DFT results

- Si(111), with one H on each top Si atom, etch step (*Si)3Si• + F2(g) → (*Si)3SiF + F(g) (the dangling bond taking F from F2), 1.15 nm² cell: rev-vdW-DF2//r²SCAN+rVV10 (remark: r2SCAN+rVV10 missed its lab check on barriers; no saddle was found; other bonds change too; semilocal DFT tends to lower or remove radicals' barriers) overall barrier height (greatest energy of any state above any preceding one, desorption steps included) 3.44 eV
- inward diffusion of C at the Ru(0001) surface, 1.7 C atoms/nm², from its most stable site on the surface to that up to 2.15 Å deep: r²SCAN+rVV10 on rescaled rev-vdW-DF2 geometries overall energy barrier without zero-point correction 1.69 eV
- Au(111) at a terrace loading of 5.2 Cl/nm², etch step *AuCl + *Cl → AuCl2(g) (the Au is an adatom, and takes Cl from the terrace), 1.16 nm² supercell: rev-vdW-DF2//r²SCAN+rVV10 (remark: not checked against measurements; its electronic state is in doubt; the open-shell product is less sure) overall barrier height with desorption, max(E_j − E_i) for state j after state i 2.50 eV
- NiAl(110) with 6.5 Cl per nm² on its terrace, etch step *AlCl + *Cl → AlCl2(g) (the Al is an adatom, and takes Cl from the terrace), 0.92 nm² supercell: rev-vdW-DF2//r²SCAN+rVV10 (remark: not checked against measurements; the open-shell product is less sure) overall barrier height with desorption, max(E_j − E_i) for state j after state i 2.87 eV
- Ir(111), with a quarter layer of O in fcc hollows (2×2), etch step *Ir + *OH + HCl(g) → *Ir-Cl + H2O(g) (HCl turning OH into H2O; once the site has reacted with 1 HCl), 1.02 nm² supercell: RPBE//r²SCAN+rVV10 (remark: not checked against measurements; a better way to the gas may need less; no saddle was found) overall barrier height with desorption, max(E_j − E_i) for state j after state i 0.31 eV
- inward migration of nitrogen at the stepped (321) surface of molybdenum, 1.8 N atoms per nm², from the lowest-energy adsorption site to the lowest-energy subsurface site at depth ≤ 2.15 Å: r²SCAN+rVV10 on rescaled rev-vdW-DF2 geometries overall energy barrier without zero-point correction 2.52 eV
- outward migration of oxygen at Pd(100), 1.6 oxygen atoms per square nanometer, reaching the best surface site from the best buried site no deeper than 2.15 Å: r²SCAN+rVV10 on rescaled rev-vdW-DF2 geometries overall energy barrier without zero-point correction 0.07 eV
- Si(001) surface with a 2×1 surface unit cell and Cl termination, reaction Si2H6(g) + Cl* → SiH3* + SiH3Cl(g) (exchange with a surface group; the two bonds swap partners) at a surface Ge atom next to Si, 2.36 nm² supercell: HSE06-D3(BJ)//r²SCAN+rVV10 (remark: not checked against measurements; includes a rearrangement after desorption) overall kinetic barrier for reaction and desorption (largest cumulative climb between any state and a later one) 2.12 eV
- m-HfO₂(-111) surface with mixed hydroxylation, 2.3 bridging and 2.3 terminal OH per nm², reaction O-H* + Hf(NEt2)4 → O-Hf(NEt2)3* + HNEt2 (first ligand exchange), 1.31 nm² supercell: r²SCAN+rVV10 (remark: this method missed its lab check on barriers; crowded by its periodic images; includes a rearrangement after desorption) overall kinetic barrier for reaction and desorption (largest cumulative climb between any state and a later one) 0.02 eV
- O diffusion into the Rh(111) surface, 10.6 oxygen adatoms per square nanometer (6 per cell), all left on the surface but the most weakly bound, which moves from its best surface site to its best buried site no deeper than 2.15 Å: r²SCAN+rVV10 on rescaled rev-vdW-DF2 geometries (remark: not checked against measurements; the slab may have a lower magnetic state; the saddle leads to a state with a displaced host atom) overall energy barrier without zero-point correction 2.19 eV
- Co(0001) at a terrace loading of 1.2 Br/nm², etch step *CoBr + *Br → CoBr2(g) (the Co is an adatom, and takes Br from the terrace), 0.84 nm² supercell: r²SCAN+rVV10 (remark: not checked against measurements; a higher saddle may lie on the way; the open-shell product is less sure; the saddle may be that of another motion) overall barrier height with desorption, max(E_j − E_i) for state j after state i 3.49 eV
- Ge(110) with a monolayer of H (one on each outermost Ge atom), etch step (*Ge)(*GeH)2GeH + HBr(g) → (*Ge)(*GeH)2GeBr + H2(g) (HBr replacing H), cell area 1.36 nm²: HSE06-D3(BJ)//r²SCAN+rVV10 with a ωB97M-V cluster correction (remark: r2SCAN+rVV10 missed its lab check on barriers; includes a rearrangement after desorption) overall barrier height (greatest energy of any state above any preceding one, desorption steps included) 1.32 eV